DFT results

Task: estimate the PBEsol+D3 result for AgCu₂SbTe₄ in No. 121.
Answer: DOS within ~0.2 eV of EF 0.283 states/eV per atom

Task: estimate the hybrid DFT (HSE06) result for the strontium calcium indium oxide Sr₂CaInO in No. 123 (remark: doubtful).
Answer: DOS within ~0.2 eV of EF 0.297 states/eV per atom

Q: What does optPBE-vdW give for gamma-MoNi₃?
A: The DOS within ~0.2 eV of EF is 0.814 states/eV per atom.

Q: What does r²SCAN-L give for L10 VPt?
A: The DOS within ~0.2 eV of EF is 0.727 states/eV per atom and the mean magnitude of the group velocity on the Fermi surface is 4.336 10⁵ m/s.